DFT results

Within DFT (r2SCAN), In3Cu2La2 in C2/m is found to have a unscreened plasma energy of free electrons of 3.13 eV, a least unscreened plasma energy over polarisations of 2.87 eV, a lowest plasmon of 11.77 eV, a plasmonic quality −ε1/ε2 at 633 nm of 0.30, a sunlight absorbed by an opaque piece of 39 % and a daylight through a 10 nm film of 24 %.